Calculations on LuHf₂Ru₃Si₃ in Ima2 with r²SCAN+rVV10 yield a magnetization M of 0.00 μB per atom.